Formula & Symmetry & Case & Method & Direction-averaged surface stress (tensile positive) [N/m] \\
\hline
η-diiron carbide & - & (1 1 0)-oriented surface, top layer Fe, then Fe and 2 C & r²SCAN & 1.3 \\
Sc$_2$Pt$_3$Si$_2$ & Pbam, No. 55 & (2 0 1)-oriented surface, top layer Si, then Sc & r²SCAN & 1.7 \\
Cs$_5$Cd$_2$Tl$_{11}$ & Amm2, No. 38 & (0 1 0)-oriented surface, top layer 2 Cs, then 2 Tl & r²SCAN & 0.2 \\
LaAgSb2 & P4/nmm & (102) surface, ending in LaAgSb over Sb & r²SCAN+rVV10 & 0.0 \\
MgSe2O5 & Pbcn & (001) surface, ending in Se over O & r²SCAN & 0.5 \\
Pt2Mo-type MoNi$_2$ & Immm, No. 71 & (1 1 0)-oriented surface, top layer MoNi$_2$, then MoNi$_2$ & r²SCAN & 2.9 \\
Sr$_8$Rh$_5$ & Pm$\bar{3}$m, No. 221 & (1 1 1)-oriented surface, top layer half a plane of Rh, then 4 Sr & r²SCAN & 1.7 \\
LaNiSb & P6$_3$/mmc, No. 194 & (10$\bar{1}$0)-oriented surface, top layer half a plane of La, then NiSb & r²SCAN & 0.2 \\